{"formula": "ordered Sn₀.₇₅Ge₀.₂₅O", "sg": "R3", "xc": "rMS-RPBEl", "calculated band-gap energy [eV]": 1.9}
{"formula": "Bi2 Ca3", "sg": "P3̄m1", "xc": "HISS", "remark": "doubtful: it relaxed to a cell whose proportions differ from the given one's by over 8%", "calculated band-gap energy [eV]": 1.3}
{"formula": "Ag1 Co1 In1 Pd1", "sg": "Pmmm", "case": "sheared by +4.5% between the [001] and [010] axes", "xc": "r²SCAN", "calculated band-gap energy [eV]": 0.0}
{"formula": "F2 Nb1 O8 Ta1 Zr2", "sg": "P2", "case": "(001) in-plane biaxial strain of +1.5%", "xc": "DD-RSH-CAM", "calculated band-gap energy [eV]": 6.3}
{"formula": "O2 Sr1", "sg": "C2/c", "xc": "HSE06", "calculated band-gap energy [eV]": 4.9}
{"formula": "LaPd2SbAs", "sg": "Cmcm", "case": "on the lattice of LaMn2SbAs", "xc": "HISS", "calculated band-gap energy [eV]": 0.0}
{"formula": "TiN", "sg": "P63/mmc", "xc": "HSE12", "calculated band-gap energy [eV]": 0.0, "lab value": "TiN (phase not stated): band gap = 0 eV (metallic, no gap)"}
{"formula": "Au2 Ba1 Ge2", "sg": "I4/mmm", "xc": "GGA-PBEsol", "calculated band-gap energy [eV]": 0.0}